DFT results

With DFT-PBE, we obtain for the (100) facet of MgMnGe [P4/nmm] (5.8 Å thick) a net magnetization of 0.91 μ_B/atom.
Calculations on the neutral Li interstitial in ScInN2 [R-3m] (28-atom supercell under +1.6% (0001) biaxial strain ({111} of the parent cubic lattice), pure-element chemical potentials) with DFT-PBEsol yield an energy of formation of 2.80 eV.
With r2SCAN+D3(BJ), we obtain for a two-dimensional crystal of CaH2O2 [P-3m1] (3 ML) a CBM depth below vacuum of 0.66 eV.
With DFT-PBEsol, we obtain for the (001) facet of magnesium difluoride [Pa-3] (5.0 Å thick) an ionization potential (IP) of 8.32 eV.
Calculations on a neutral Si vacancy in Ge2Si [I-4m2] (30-atom cell) with DFT-PBEsol yield a calculated HOMO-LUMO gap of 0.000 eV.
With DFT-PBE, we obtain for the (100) facet of TiWO5 [Pmn21] (3.8 Å thick) an ionization potential (IP) of 6.95 eV.
Experiment gives TiC (Fm-3m) a mean surface energy of 1.19 J/m² (polycrystal). Calculations on the (10-10) facet of titanium monocarbide [P63/mmc] (12.4 Å thick) with vdW-DF-cx (remark: doubtful: it includes the strain energy of another functional's geometry) yield a surface energy γ of 2.26 J/m².
Calculations on LaYV2O8 [I-4m2] with DFT (LDA) yield an E_mix (ref. YVO4 and LaVO4, both I41/amd) of 19.19 meV per atom.
Calculations on the (111) facet of Rb2SbCl6 [Fm-3m] (17.5 Å thick) with DFT-PBEsol yield a mean nearest-neighbour distance of 2.727 angstrom, a slab thickness d between the centres of the outermost atoms of 14.56 angstrom and a shortest nearest-neighbor distance of 2.504 angstrom.
Calculations on Bi4Sb4Te11Se [Pm] with r2SCAN+D3(BJ) (remark: doubtful: it includes the strain energy of another functional's geometry) yield an E_mix (ref. BiSbTe3 and BiSbSe3, both C2/m) of 8.062 meV per atom.
Calculations on the (010) facet of orthorhombic zirconium ruthenium phosphide (3.9 Å thick) with DFT-r2SCAN yield an average DOS within approximately ±0.2 eV of the Fermi level of 0.745 states/eV per atom.
With BLYP, we obtain for the (001) facet of rock-salt zirconium mononitride [Fm-3m] (13.7 Å thick) (remark: doubtful: it includes the strain energy of another functional's geometry) a surface energy γ of 1.02 J/m².
Calculations on the (010) facet of AgTlTe [Pnma] (7.3 Å thick) with DFT-PBEsol yield a surface energy γ of 0.29 J/m².
Calculations on a neutral Y vacancy (next to 3 Ge) in Y10Ge3Si3 [P-62m] (32-atom cell, from the pure elements) with DFT-PBE yield an energy of formation of 3.03 eV.
Calculations on the (100) facet of PtNiGeSi [Pmn21] (5.3 Å thick) with DFT-r2SCAN (remark: doubtful: it includes the strain energy of another functional's geometry) yield a surface energy γ of 1.59 J/m².
Calculations on Al substituting for Sn (site 3 of 3) in SnSi3 [R3] (1 in 6) with PET-MAD-S 1.6 (machine-learned potential) yield an energy of substitution of 0.17 eV.
Calculations on the (11-20) facet of α-alane (aluminium hydride) (4.4 Å thick) with DFT-r2SCAN yield an ionization potential (IP) of 6.77 eV.
Calculations on S substituting for B in YB2C2 [P4/mbm] (1 in every 16 substituted) with DFT-PBE (remark: doubtful: it includes the strain energy of another functional's geometry) yield an energy of substitution of 4.46 eV.
Calculations on Fe3Co3Pd2PtNi3 [Pm] with EAM (force field) yield a modulus of rigidity (Hill average) of 51.13 GPa, an E_VRH of 138.5 GPa, a highest zone-center phonon frequency of the computed cell of 291.8 cm⁻¹, an isotropic Poisson ratio (VRH) of 0.354, an aggregate compressional wave velocity V_P of 4.619 km s⁻¹ and a shear sound speed (polycrystalline) of 2.194 km s⁻¹.
Calculations on the (110) facet of TiTaSi4 [F222] (8.3 Å thick) with WC yield a vacuum work function of 4.03 eV.
With DFT-PBE, we obtain for the (001) facet of manganese monogermanide [P213] (9.5 Å thick) a vacuum work function of 4.36 eV.
With DFT-PBE, we obtain for the (100) surface of Si2CGe [Pmn21] (6.7 Å film) an ionization potential (IP) of 4.96 eV.
With HSE06@PBE, we obtain for Ga5AlP2As4 [R3] a calculated width of the largest electronic gap close to E_F of 1.637 eV and a calculated HOMO-LUMO gap of 1.637 eV.
Calculations on CoPd2Ni5Si8 [Pm] with DFT-r2SCAN yield an average DOS within approximately ±0.4 eV of the Fermi level of 0.267 states/eV per atom.